DFT results

| formula | system | theory | remark | result |
|---|---|---|---|---|
| scandium-doped GaN, hexagonal BN-like polymorph with planarity enforced, 41.7% cation-site doping | pinned to the wurtzite polymorph's (0001) surface mesh, biaxial in-plane strain of +2%, cation disorder from a single Ga$_{28}$Sc$_{20}$N$_{48}$ SQS | r2SCAN | not checked against measurements | lattice constant a 3.404 Å; lattice constant c 4.678 Å |
| rock salt Al0.75Sc0.25N with Mg on 2.08% of the cation sites and O on 2.08% of the anion sites | stress-free, one quasi-random Al35Sc12MgN47O cell | r2SCAN | not checked against measurements | lattice constant a 4.180 Å |